ordered Ba0.75Sr0.25Ir (space group Pm, No. 6) was studied in PET-OMat-S (machine-learned potential), where its shear sound speed (polycrystalline) equals 1.426 km s⁻¹ and its Debye temperature (elastic) equals 152.5 K.
Ga6Te2Se3S (space group Cm) was studied in rev-vdW-DF2, where its calculated Eg equals 0.95 eV.
A (10-10) slab of Mg1 Rh2 (~13 Å thick, outermost Mg replaced by Al) was studied in HSE12s, where its density of states N(E) averaged over approximately EF ± 0.2 eV equals 0.381 states/eV per atom.
Within PBEsol, Ag1 Se2 Y1 (space group P-3m1, No. 164) is found to have an elastic stiffness coefficient c13 of 46.10 GPa, an elastic stiffness coefficient c33 of 118.1 GPa, an elastic stiffness coefficient c44 of 14.54 GPa, a Poisson's ratio (Voigt–Reuss–Hill average) of 0.353, a longitudinal sound velocity vl (polycrystalline) of 3.894 km s⁻¹ and a shear sound speed (polycrystalline) of 1.856 km s⁻¹.
The (1 0 0) facet of Hf2 Sc1 Si2 (space group P4/mbm, No. 127) (3.5-Å-thick slab) was studied in PBEsol, where its work function equals 3.67 eV.
A nanosheet of S5 Ta1 (space group P2_1/m, No. 11) (thickness 1 layer) was studied in r2SCAN (remark: doubtful: it includes the strain energy of another functional's geometry), where its E_f equals -0.55 eV atom⁻¹.
Within PBEsol, N1 Pt1 Sc1 Ti2 (space group I4/mcm, No. 140) is found to have an elastic stiffness coefficient c33 of 306.6 GPa, an elastic stiffness coefficient c44 of 89.96 GPa, a Poisson's ratio (Voigt–Reuss–Hill average) of 0.284, a longitudinal sound velocity vl (polycrystalline) of 6.228 km s⁻¹, a shear sound speed (polycrystalline) of 3.423 km s⁻¹ and a Debye temperature (elastic) of 469.8 K.
Within r2SCAN, Sn substituting for In (5-fold site) in Ba2Mg4In3Ga (space group C222) (1 in 9) is found to have a density of states N(E) averaged over approximately EF ± 0.4 eV of 0.532 states/eV per atom.
The (0 1 0) facet of ordered MgGe0.5Si0.5O3 (space group P2_1/c, No. 14) (10.1-Å-thick slab) was studied in PBEsol, where its E_surf equals 1.46 J/m2.
Ir3 Sn4 (space group R-3m, No. 166) was studied in optPBE-vdW, where its density of states N(E) averaged over approximately EF ± 0.2 eV equals 0.422 states/eV per atom.
The (010) surface of ScNiGe (space group Pnma) (6.1 Å film) was studied in PBEsol, where its density of states N(E) averaged over approximately EF ± 0.2 eV equals 0.624 states/eV per atom.
A substitutional S impurity at the B site in B4 Ir4 Y1 (space group P4_2/n, No. 86) (substitution level 1/16) was studied in HSE06, where its density of states N(E) averaged over approximately EF ± 0.4 eV equals 0.226 states/eV per atom.